Calculations on AgLiH₂O₂ [#6] with GGA-PBEsol yield a shortest bond length from Li to its first coordination sphere of 1.873 angstrom and a distance from lithium to the furthest atom in its first coordination sphere of 1.894 angstrom.

Calculations on AlB2-type ZrB2 [P6/mmm] with GGA-PBE yield an enthalpy of formation of -1.03 eV per atom. When ZrB2 (P6/mmm) is measured, the formation enthalpy is -308.78 kJ/mol.